{"compound": "CaPt2AuO6", "space_group": "C2/m, No. 12", "system": "Cl_O (3-fold site), 1 out of 18", "method": "DFT-r2SCAN", "lattice constant a [Å]": 7.269, "lattice constant b [Å]": 10.41, "lattice constant c [Å]": 3.393, "mean distance from the doped site to its 3 nearest neighbours [Å]": 2.282, "change in volume per atom [%]": 4.202}
{"compound": "TiRhCu", "space_group": "I4mm, No. 107", "method": "DFT-HSE06", "density of states within about 0.2 eV of the Fermi level [states/eV per atom]": 0.202, "mean Fermi velocity [10⁵ m/s]": 4.526}
{"compound": "NbWAl6", "space_group": "C2/m, No. 12", "method": "DFT-r2SCAN", "density of states within about 0.2 eV of the Fermi level [states/eV per atom]": 0.393}
{"compound": "Ga4Al4N7P", "space_group": "Cm, No. 8", "system": "v_N^{0} (site 7 of 7), 32-atom supercell", "method": "DFT-HSE06", "calculated widest gap near the Fermi level [eV]": 0.273, "calculated gap between filled and empty levels [eV]": 0.273, "net spin moment of the cell [μB]": 1, "largest spin moment on one atom [μB]": 0.102}
{"compound": "Cd3Hg2ZnTe6", "space_group": "P1, No. 1", "method": "MN12-SX", "calculated widest gap near the Fermi level [eV]": 1.072, "calculated gap between filled and empty levels [eV]": 1.072}
{"compound": "CoPt2", "space_group": "I41/amd, No. 141", "system": "(001) face, 22.9 Å thick film", "method": "r2SCAN+rVV10", "net magnetic moment [μB/atom]": 0.94}
{"compound": "ZnMoN2", "space_group": "P63mc, No. 186", "system": "v_Mo^{0}, relative to the pure elements, supercell of 32 atoms", "method": "optB88-vdW", "remark": "doubtful: it includes the strain energy of another functional's geometry", "formation energy [eV]": 6.75}
{"compound": "Hf3C2", "space_group": "R-3m, No. 166", "system": "(11-20) face, 8.2 Å thick film", "method": "PET-OMAD-S (machine-learned potential)", "surface energy [J/m2]": 2.81}
{"compound": "Ba2AuCu", "space_group": "Pmc21, No. 26", "method": "HSE03", "density of states within about 0.4 eV of the Fermi level [states/eV per atom]": 0.591}
{"compound": "ZrS2", "space_group": "Cmc21, No. 36", "method": "rev-vdW-DF2", "volume [Å³/atom]": 22.7}
{"compound": "AuCuIn", "space_group": "I4mm, No. 107", "method": "PET-OMat-S (machine-learned potential)", "elastic constant C44 [GPa]": 32.88, "Poisson's ratio (Hill average)": 0.413}
{"compound": "Cu2CrS4", "system": "Fe substituting for Cu in a sheet, 1 in 8", "method": "DFT-r2SCAN", "remark": "doubtful", "electron affinity [eV]": 5.29}